DFT results

Compound & Symmetry & experiment & Theory & Remark & Result \\
\hline
strontium rhodium nitride Sr3RhN3 & #176 & - & r²SCAN & the magnetic order is undecided & largest local moment 0.19 Bohr magnetons; μ_0M_s 0.07 T; spin polarization ratio at the Fermi energy (absolute value) 68 % \\
Zr2PtAl3 & R-3m & - & r²SCAN & - & largest local moment 0.33 Bohr magnetons; μ_0M_s 0.00 T; spin polarization ratio at the Fermi energy (absolute value) 0.00 %; energy by which FM order is favored over the best competing order -10 meV per magnetic atom \\
BaLa4Cu4FeO13 & #83 & - & r²SCAN & - & largest local moment 3.67 Bohr magnetons; μ_0M_s 0.00 T; spin polarization ratio at the Fermi energy (absolute value) 0.00 %; energy by which FM order is favored over the best competing order -99 meV per magnetic atom \\
Al4V2O9 & P-3c1 & - & r²SCAN & - & largest local moment 1.52 Bohr magnetons; μ_0M_s 0.00 T; energy by which FM order is favored over the best competing order -2 meV per magnetic atom \\
terbium iron boride TbFe4B & #191 & - & r²SCAN & 4f moments left out & largest local moment 2.79 Bohr magnetons; μ_0M_s 1.24 T; spin polarization ratio at the Fermi energy (absolute value) 11 %; energy by which FM order is favored over the best competing order 25 meV per magnetic atom \\
FeV2O6 & C2/m & - & HSE06 & the magnetic order is undecided & largest local moment 3.38 Bohr magnetons; μ_0M_s 0.39 T \\
scandium sulfide Sc4S & #166 & - & r²SCAN & the magnetic order is undecided & largest local moment 0.54 Bohr magnetons; μ_0M_s 0.00 T; spin polarization ratio at the Fermi energy (absolute value) 0.00 %; energy by which FM order is favored over the best competing order -4 meV per magnetic atom \\
Gd4AsSe3 & #139 & - & r²SCAN & - & largest local moment 7.04 Bohr magnetons; μ_0M_s 0.00 T; spin polarization ratio at the Fermi energy (absolute value) 0.00 %; energy by which FM order is favored over the best competing order -39 meV per magnetic atom \\
TbBi (terbium bismuthide) & #221 & TbBi (Fm-3m): ordered moment 7.9 μB (for Tb, 4.2 K) & r2SCAN+rVV10 & 4f moments left out; the magnetic order is undecided & largest local moment 0.06 Bohr magnetons; μ_0M_s 0.02 T; spin polarization ratio at the Fermi energy (absolute value) 29 %; energy by which FM order is favored over the best competing order 1 meV per magnetic atom \\
Sc2Co3Si5 & C2/c & - & r²SCAN & the magnetic order is undecided & largest local moment 0.49 Bohr magnetons; μ_0M_s 0.00 T; spin polarization ratio at the Fermi energy (absolute value) 0.00 %; energy by which FM order is favored over the best competing order -3 meV per magnetic atom \\
Li4PbMnO6 & C2/c & - & r2SCAN+U & - & largest local moment 2.66 Bohr magnetons; μ_0M_s 0.00 T; energy by which FM order is favored over the best competing order -6 meV per magnetic atom \\
Y6CoBi2 intermetallic & #44 & - & r2SCAN+rVV10 & - & largest local moment 1.48 Bohr magnetons; μ_0M_s 0.18 T; spin polarization ratio at the Fermi energy (absolute value) 32 %; energy by which FM order is favored over the best competing order -19 meV per magnetic atom \\
lanthanum aluminum germanide La2AlGe2 & #15 & - & r2SCAN+rVV10 & - & largest local moment 0.12 Bohr magnetons; μ_0M_s 0.06 T; spin polarization ratio at the Fermi energy (absolute value) 9 %; energy by which FM order is favored over the best competing order 7 meV per magnetic atom \\
titanium vanadium oxide TiVO4 & #38 & - & r2SCAN+U & - & largest local moment 0.79 Bohr magnetons; μ_0M_s 0.19 T; energy by which FM order is favored over the best competing order 1 meV per magnetic atom \\
zirconium vanadium telluride ZrV2Te4 & #12 & - & r2SCAN+rVV10 & - & largest local moment 2.36 Bohr magnetons; μ_0M_s 0.00 T; spin polarization ratio at the Fermi energy (absolute value) 0.00 %; energy by which FM order is favored over the best competing order -77 meV per magnetic atom \\
iron germanide Fe7Ge3 & #12 & - & r²SCAN & - & largest local moment 2.80 Bohr magnetons; μ_0M_s 1.71 T; spin polarization ratio at the Fermi energy (absolute value) 29 %; energy by which FM order is favored over the best competing order 37 meV per magnetic atom \\
CoRu3 intermetallic & #65 & - & r²SCAN & the magnetic order is undecided & largest local moment 1.32 Bohr magnetons; μ_0M_s 0.00 T; spin polarization ratio at the Fermi energy (absolute value) 0.00 % \\
Sr4Ag3Mn2O4S4 & #72 & - & r²SCAN & - & largest local moment 3.65 Bohr magnetons; μ_0M_s 0.00 T; spin polarization ratio at the Fermi energy (absolute value) 0.00 %; energy by which FM order is favored over the best competing order -4 meV per magnetic atom \\
vanadium molybdenum oxide V3MoO6 & #146 & - & r2SCAN+U+rVV10 & - & largest local moment 1.59 Bohr magnetons; μ_0M_s 0.00 T; energy by which FM order is favored over the best competing order -67 meV per magnetic atom \\
ScRu3Al2 & Cmmm & - & r²SCAN & the magnetic order is undecided & largest local moment 0.20 Bohr magnetons; μ_0M_s 0.06 T; spin polarization ratio at the Fermi energy (absolute value) 13 %; energy by which FM order is favored over the best competing order 0.0 meV per magnetic atom \\
LaFe2Al8 intermetallic & #55 & - & r²SCAN & - & largest local moment 1.73 Bohr magnetons; μ_0M_s 0.00 T; spin polarization ratio at the Fermi energy (absolute value) 0.00 %; energy by which FM order is favored over the best competing order -27 meV per magnetic atom \\
gallium vanadium oxide Ga2VO4 & #74 & - & r²SCAN & - & largest local moment 2.08 Bohr magnetons; μ_0M_s 0.00 T; energy by which FM order is favored over the best competing order -115 meV per magnetic atom \\
bismuth iridium oxide Bi4Ir6O19 & #197 & - & r²SCAN & the magnetic order is undecided & largest local moment 0.48 Bohr magnetons; μ_0M_s 0.05 T; spin polarization ratio at the Fermi energy (absolute value) 9 %; energy by which FM order is favored over the best competing order -10 meV per magnetic atom \\
BaCrF7 & P21/c & - & r²SCAN & the magnetic order is undecided & largest local moment 0.84 Bohr magnetons; μ_0M_s 0.08 T; energy by which FM order is favored over the best competing order 0.0 meV per magnetic atom \\
Fe13Zn3 intermetallic & #38 & - & r²SCAN & - & largest local moment 2.87 Bohr magnetons; μ_0M_s 2.06 T; spin polarization ratio at the Fermi energy (absolute value) 49 %; energy by which FM order is favored over the best competing order 88 meV per magnetic atom \\
FeSn2 & P6222 & FeSn2 (tetragonal, I4/mcm): ordered moment 1.6 μB (for Fe, neutron diffraction) & r²SCAN & - & largest local moment 2.65 Bohr magnetons; μ_0M_s 0.44 T; spin polarization ratio at the Fermi energy (absolute value) 6 %; energy by which FM order is favored over the best competing order 11 meV per magnetic atom \\
lithium copper iron oxide Li5Cu2Fe5O12 & #44 & - & r2SCAN+U+rVV10 & - & largest local moment 3.91 Bohr magnetons; μ_0M_s 0.00 T; energy by which FM order is favored over the best competing order -117 meV per magnetic atom \\
manganese indium aluminum sulfide MnInAlS4 & #82 & - & r²SCAN & - & largest local moment 4.22 Bohr magnetons; μ_0M_s 0.00 T; energy by which FM order is favored over the best competing order -5 meV per magnetic atom \\
gadolinium yttrium oxide Gd3Y5O12 & #1 & - & r²SCAN & the magnetic order is undecided & largest local moment 6.85 Bohr magnetons; μ_0M_s 0.27 T; energy by which FM order is favored over the best competing order -2 meV per magnetic atom \\
Gd2O2Te (gadolinium oxytelluride) & #139 & - & r²SCAN & - & largest local moment 6.85 Bohr magnetons; μ_0M_s 0.00 T; energy by which FM order is favored over the best competing order -5 meV per magnetic atom \\
Ti2Cu3 intermetallic & #129 & - & r2SCAN+rVV10 & - & largest local moment 0.40 Bohr magnetons; μ_0M_s 0.00 T; spin polarization ratio at the Fermi energy (absolute value) 0.00 %; energy by which FM order is favored over the best competing order -6 meV per magnetic atom \\
sodium gadolinium titanium oxide Na2Gd2Ti3O10 & #139 & - & r²SCAN & - & largest local moment 6.91 Bohr magnetons; μ_0M_s 0.00 T; energy by which FM order is favored over the best competing order -1 meV per magnetic atom \\